When Ni3RuSi2 [Pmc21] is calculated with DFT (r2SCAN), the reflectivity (450 nm) is 47 %, the reflectivity (550 nm) is 49 %, the reflectivity (633 nm) is 51 % and the reflectivity (650 nm) is 52 %.
We ran DFT (r2SCAN) on Zr₈C₄N₃ [C2/m] and found that its reflectivity (450 nm) is 34 %, its reflectivity (550 nm) is 46 %, its reflectivity (633 nm) is 50 % and its reflectivity (650 nm) is 50 %.
When CoRh4Pt [P4/mmm] is calculated with DFT (r2SCAN), the reflectivity (450 nm) is 73 %, the reflectivity (550 nm) is 78 %, the reflectivity (633 nm) is 78 % and the reflectivity (650 nm) is 78 %.
We ran DFT (r2SCAN) on MgPd3Al2 [P4/mmm] and found that its reflectivity (450 nm) is 31 %, its reflectivity (550 nm) is 61 %, its reflectivity (633 nm) is 79 % and its reflectivity (650 nm) is 82 %.
When Y4PdGa12 [Im-3m] is calculated with DFT (r2SCAN), the reflectivity (450 nm) is 65 %, the reflectivity (550 nm) is 62 %, the reflectivity (633 nm) is 63 % and the reflectivity (650 nm) is 63 %.
When HfZr₂PdCu₂Al₃ [Amm2] is calculated with DFT (r2SCAN), the reflectivity (450 nm) is 51 %, the reflectivity (550 nm) is 52 %, the reflectivity (633 nm) is 53 % and the reflectivity (650 nm) is 54 %.
We ran DFT (r2SCAN) on CeAl₂Ge₂ [P3̄m1] and found that its reflectivity (450 nm) is 47 %, its reflectivity (550 nm) is 45 %, its reflectivity (633 nm) is 44 % and its reflectivity (650 nm) is 43 %.
We ran DFT (r2SCAN) on YIr₂Ga₂ [I4/mmm] and found that its reflectivity (450 nm) is 46 %, its reflectivity (550 nm) is 52 %, its reflectivity (633 nm) is 52 % and its reflectivity (650 nm) is 52 %.
When Ti₆CuC₄ [Cmcm] is calculated with DFT (r2SCAN), the reflectivity (450 nm) is 47 %, the reflectivity (550 nm) is 44 %, the reflectivity (633 nm) is 44 % and the reflectivity (650 nm) is 44 %.
We ran DFT (r2SCAN) on CaPd₇Ge₂ [I4/mmm] and found that its reflectivity (450 nm) is 50 %, its reflectivity (550 nm) is 58 %, its reflectivity (633 nm) is 59 % and its reflectivity (650 nm) is 59 %.
We ran DFT (r2SCAN) on TaAlB₄ [Immm] and found that its reflectivity (450 nm) is 44 %, its reflectivity (550 nm) is 47 %, its reflectivity (633 nm) is 51 % and its reflectivity (650 nm) is 52 %.
We ran r²SCAN+rVV10 on InSn₃Te₄ [P4/mmm] and found that its reflectivity (450 nm) is 67 %, its reflectivity (550 nm) is 69 %, its reflectivity (633 nm) is 70 % and its reflectivity (650 nm) is 70 %.
We ran DFT (r2SCAN) on Y6InAl2 [Immm] and found that its reflectivity (450 nm) is 45 %, its reflectivity (550 nm) is 50 %, its reflectivity (633 nm) is 56 % and its reflectivity (650 nm) is 56 %.
When Ba₂Pd₆GaSb [R3̄m] is calculated with DFT (r2SCAN), the reflectivity (450 nm) is 48 %, the reflectivity (550 nm) is 50 %, the reflectivity (633 nm) is 48 % and the reflectivity (650 nm) is 47 %.
When PaCuPO [P4/nmm] is calculated with DFT (r2SCAN), the reflectivity (450 nm) is 45 %, the reflectivity (550 nm) is 47 %, the reflectivity (633 nm) is 43 % and the reflectivity (650 nm) is 42 %.
When Zr3Cu9Al2 [Immm] is calculated with DFT (r2SCAN), the reflectivity (450 nm) is 49 %, the reflectivity (550 nm) is 54 %, the reflectivity (633 nm) is 58 % and the reflectivity (650 nm) is 59 %.